Calculations on trigonal BaMnO6Pt (space group P312, #149) (at 600 K) with r2SCAN yield a lattice thermal conductivity of 2.9 W/(m K), an isotopically pure lattice thermal conductivity of 2.9 W/(m K), a lattice thermal conductivity in 100 nm grains of 2.5 W/(m K), a lattice thermal diffusivity of 1.1 mm²/s, an isochoric heat capacity of 2.66 MJ/(m³ K) and a heat capacity weighted anharmonic linewidth percent of frequency of 2.7.
Calculations on rhombohedral B6Ba7GeO18 (space group R-3, #148) (at 600 K) with r2SCAN yield a lattice thermal conductivity of 0.86 W/(m K), an isotopically pure lattice thermal conductivity of 0.86 W/(m K), a lattice thermal conductivity in 100 nm grains of 0.81 W/(m K), a lattice thermal diffusivity of 0.34 mm²/s, an isochoric heat capacity of 2.49 MJ/(m³ K) and a heat capacity weighted anharmonic linewidth percent of frequency of 6.6.
Calculations on triclinic Br10CoEr6 (space group P-1, #2) (at 600 K) with r²SCAN+rVV10 yield a lattice thermal conductivity of 0.48 W/(m K), an isotopically pure lattice thermal conductivity of 0.48 W/(m K), a lattice thermal conductivity in 100 nm grains of 0.42 W/(m K), a lattice thermal diffusivity of 0.34 mm²/s, an isochoric heat capacity of 1.41 MJ/(m³ K) and a heat capacity weighted anharmonic linewidth percent of frequency of 5.5.
Calculations on HgCd4Se5 (space group R3m) (at 300 K) with r²SCAN+rVV10 yield a lattice thermal conductivity (a) of 1.6 W/(m K), a lattice thermal conductivity (b) of 1.6 W/(m K) and a lattice thermal conductivity (c) of 0.93 W/(m K).